| formula | space group | case | functional | result |
|---|---|---|---|---|
| Zr3Ni8Cu | R3m | - | r2SCAN | electrons per atom (filled shells, Zr 4d) 3.2; band centre from the Fermi level (filled shells, Zr 4d) -2.81 eV; electrons per atom (filled shells, Ni 3d) 8.8; band centre from the Fermi level (filled shells, Ni 3d) -2.21 eV; electrons per atom (filled shells, Cu 3d) 9.7; band centre from the Fermi level (filled shells, Cu 3d) -3.00 eV |
| Y2NiPt4Al3 | P-4m2, tetragonal | - | r2SCAN | reflectance (450 nm) 51 %; reflectance (550 nm) 58 %; reflectance (633 nm) 61 %; reflectance (650 nm) 62 % |
| LaIrIn4 | Pmma, orthorhombic | - | r2SCAN | volume 23.6 Å³/atom |
| C18H26K2N2O4S4 | P-1, triclinic | - | r²SCAN+rVV10 | shear modulus 9.4 GPa; Young's modulus 23.8 GPa; Poisson ratio 0.27; density 1.56 g/cm³; hydrostatic bulk modulus 16.1 GPa; universal anisotropy index 1.0 |
| CaNH | Pnma, orthorhombic | - | HSE06 | calculated band gap 2.67 eV |
| Pt9Al2Sn | P4/mmm, tetragonal | - | r2SCAN | electrons per atom (filled shells, Sn 5p) 2.5; band centre from the Fermi level (filled shells, Sn 5p) -5.23 eV |
| AlTi4Te8 | F-43m, cubic | - | HSE06 | sizes of the largest moments within atomic spheres (Ti) 0.75 μB |
| NaZnAlF6 | P-31c | - | r2SCAN | mean Bader basin volume (Na) 8.4 Å³; mean Bader basin volume (Zn) 8.8 Å³; mean Bader basin volume (Al) 3.0 Å³; mean Bader basin volume (F) 14.6 Å³ |
| Ta4CuGaC2 | P-6m2, hexagonal | - | r2SCAN | permittivity at 633 nm (ε1) -1.8; permittivity at 633 nm (ε2) 21 |
| CaCrB3O7 | Cmme, orthorhombic | - | r²SCAN+U | magnetisation 0.33 T |
| BaFe(PO4)(OH) | P2_12_12_1, orthorhombic | - | r²SCAN+U shifted to the HSE06 gap | refractive index at 589 nm (along a) 1.77; refractive index at 589 nm (along b) 1.77; refractive index at 589 nm (along c) 1.78 |
| YbNi3Ga2 | P6/mmm, hexagonal | - | r2SCAN | nearest neighbours (Ni–Ga) 2.41 Å; nearest neighbours (Ni–Ni) 2.48 Å; nearest neighbours (Yb–Ni) 2.76 Å; nearest neighbours (Yb–Ga) 3.02 Å |
| NaNpO2(OH)2 | P2_12_12_1, orthorhombic | - | r2SCAN | formation energy -2.26 eV/atom |
| Li2CeI6 | P-31m, trigonal | - | r²SCAN+rVV10 | hole mass (in the ab plane) 1.5 m_e; hole mass (along c) 1.9 m_e |
| La2PtAu | Amm2, orthorhombic | - | r2SCAN | mean Bader charge (La) 1.50 e; mean Bader charge (Pt) -1.60 e; mean Bader charge (Au) -1.40 e |
| CaMgAu6 | Pmm2, orthorhombic | - | r2SCAN | elastic constant (C44) 31.8 GPa; elastic constant (C55) 21.4 GPa; elastic constant (C66) 23.0 GPa |
| Pd12Cu3Sn | P4/mmm, tetragonal | - | r2SCAN | nearest neighbours (Pd–Cu) 2.70 Å; nearest neighbours (Pd–Pd) 2.70 Å; nearest neighbours (Pd–Sn) 2.76 Å |
| Ti2MnNiRh2Al2 | P-4m2 | - | r2SCAN | field gradient Vzz (Ti) -1.10 ×10²¹ V/m²; field gradient's asymmetry (Ti) 0.99; quadrupole coupling size (Ti) 6.55 MHz; highest NQR line (Ti) 1.26 MHz; field gradient Vzz (Mn) -1.08 ×10²¹ V/m²; field gradient's asymmetry (Mn) 0.00 |
| BaAu6Sn8 | R-3, rhombohedral | Mössbauer signal from 119Sn nuclei | r2SCAN | mean isomer shift against CaSnO3 or SnO2 2.50 mm/s |
| SrRhGeSi2 | I4mm, tetragonal | - | r2SCAN | colour CIELAB (L*) 78; colour CIELAB (a*) 6; colour CIELAB (b*) 8; colour CIELAB (C*) 10 |
| Hf4RuCu | P4/mmm, tetragonal | - | r2SCAN | states at Fermi level with spin-orbit coupling 0.66 per eV per atom; cohesive energy with spin-orbit coupling 6.00 eV/atom |
| Co2RhIr2 | P-3m1, trigonal | - | r2SCAN | elastic constant (C11) 537 GPa; elastic constant (C12) 196 GPa; elastic constant (C13) 149 GPa; elastic constant (C33) 509 GPa; elastic constant (C44) 135 GPa; elastic constant (C14) 12.3 GPa |
| Sr6CuRu2O12 | C2/m, monoclinic | - | r2SCAN | hole mass (along b) 1.8 m_e; hole mass (along a) 6.9 m_e |
| NiCo2O6 | C2/m, monoclinic | - | r²SCAN+U+rVV10 | nearest neighbours (Ni–O) 1.85 Å; nearest neighbours (Co–O) 1.86 Å |